Simulation summary

Formula & Space group & System & Method & Result \\
\hline
TiZr$_2$N$_2$ & C2/m & point defect Ti$_\text{Zr}$[0] (4-fold site), 30-atom simulation cell & optPBE-vdW & N(E) within ~0.4 eV of E$_F$ 0.469 states/eV per atom \\
WTaS$_4$ & Pmma & - & LDA & N(E) within ~0.4 eV of E$_F$ 0.465 states/eV per atom \\
ZrHf$_3$C$_2$N$_2$ & C2/m & point defect V$_\text{Hf}$[0] (next to 3 C and 3 N), 32-atom simulation cell & HSE06 & N(E) within ~0.4 eV of E$_F$ 0.145 states/eV per atom \\
Co$_3$VSe$_4$ & P$\bar{4}$3m & point defect As$_\text{Se}$, 12.5% As doping & PBEsol & N(E) within ~0.4 eV of E$_F$ 0.887 states/eV per atom \\
Ru$_2$Ca$_2$O$_7$ & I4$_1$/amd & point defect Se$_\text{O}$ (next to 4 Ca), substitution level 1/28 & PBEsol & N(E) within ~0.4 eV of E$_F$ 0.553 states/eV per atom \\
GaCoSc$_2$ & P4/mmm & point defect Al$_\text{Co}$, substitution level 1/8 & HSE06 & N(E) within ~0.4 eV of E$_F$ 0.343 states/eV per atom; spin polarization near the Fermi level 17.44 %; total magnetization of the cell 7.219 μ_B; largest atomic spin magnetic moment 1.825 μ_B \\
Cu$_2$Ti$_4$O & Fd$\bar{3}$m & point defect Ge$_\text{Cu}$, substitution level 1/8 & LDA & N(E) within ~0.4 eV of E$_F$ 0.899 states/eV per atom; total magnetization of the cell 0.009 μ_B; largest atomic spin magnetic moment 0.001 μ_B \\
CaAg3Ga2 & P6/mmm & Si substituting for Ga, 1 in 12 & r2SCAN & N(E) within ~0.4 eV of E$_F$ 0.378 states/eV per atom \\
Ni$_{11}$PdPtFe$_3$ & Pmm2 & point defect Co$_\text{Fe}$ (site 1 of 3), substitution level 1/6 & r2SCAN & N(E) within ~0.4 eV of E$_F$ 0.817 states/eV per atom; spin polarization near the Fermi level -66.23 %; total magnetization of the cell 35.37 μ_B; largest atomic spin magnetic moment 3.264 μ_B \\
AlCu$_6$Mg & P$\bar{6}$m2 & - & PBEsol & N(E) within ~0.4 eV of E$_F$ 0.297 states/eV per atom \\
GaAuPt$_6$ & P4/mmm & point defect V$_\text{Ga}$[0], 32-atom simulation cell & PBEsol & N(E) within ~0.4 eV of E$_F$ 0.894 states/eV per atom \\
Cr$_2$W$_3$N$_5$ & P$\bar{6}$m2 & substitutional vanadium impurity at the W site (site 2 of 2), substitution level 1/12 & PBEsol & N(E) within ~0.4 eV of E$_F$ 0.665 states/eV per atom \\